Computed values

SnO2 (P-3m1, no. 164), 2D sheet, 2-layer slab
functional: PBE+D3(BJ)
ionization energy: 8.28 eV
lab value: SnO2 (P42/mnm): ionisation energy = 8.6 eV

PbSn4Se5 (I4/mmm, no. 139), (100) slab, d_slab = 8.6 Å
functional: PBE
ionization energy: 4.58 eV